DFT results

harmonic transition-state theory on rev-vdW-DF2 predicts that the reaction Mo(EtCp)* → Mo(cyclo[C(CHCH3)CHCHCHCH])* + H* on Mo(110) (remark: this method missed its lab check on barriers) has a log10 of the rate constant of the forward reaction in s⁻¹ at 200 °C of 11.0, a log10 of the rate constant of the forward reaction in s⁻¹ at 300 °C of 11.3, a log10 of the rate constant of the forward reaction in s⁻¹ at 400 °C of 11.5 and a log10 k$_b$ (s⁻¹ per site, unit coverages) at 300 °C of 5.2.

harmonic transition-state theory on r2SCAN+rVV10//rev-vdW-DF2 gives the reaction Ru(dmbd)(CO)2* → Ru(dmbd)(CO)* + CO* on Ru(0001) (dmbd: 2,3-dimethylbutadiene) (remark: the same calculation in rev-vdW-DF2 missed its lab check on barriers) a log10 of the rate constant of the forward reaction in s⁻¹ at 200 °C of 8.6, a log10 of the rate constant of the forward reaction in s⁻¹ at 300 °C of 9.6, a log10 of the rate constant of the forward reaction in s⁻¹ at 400 °C of 10.3 and a log10 k$_b$ (s⁻¹ per site, unit coverages) at 300 °C of 6.5.

harmonic transition-state theory on optB88-vdW//rev-vdW-DF2 gives the bond scission of adsorbed CH$_2$CHCHCO that gives CHCHCHCO* and H* on rhodium (111) (remark: the same calculation in rev-vdW-DF2 missed its lab check on barriers) a log10 of the rate constant of the forward reaction in s⁻¹ at 200 °C of 7.1, a log10 of the rate constant of the forward reaction in s⁻¹ at 300 °C of 8.1, a log10 of the rate constant of the forward reaction in s⁻¹ at 400 °C of 8.8, a log10 k$_b$ (s⁻¹ per site, unit coverages) at 300 °C of 8.3 and a log10 of the reactive sticking probability at 300 °C of 0.0.

harmonic transition-state theory on RPBE//rev-vdW-DF2 gives the reaction COOH* → COH* + O* on Ir(111) a log10 of the rate constant of the forward reaction in s⁻¹ at 200 °C of -6.6, a log10 of the rate constant of the forward reaction in s⁻¹ at 300 °C of -3.1, a log10 of the rate constant of the forward reaction in s⁻¹ at 400 °C of -0.7 and a log10 k$_b$ (s⁻¹ per site, unit coverages) at 300 °C of -0.8.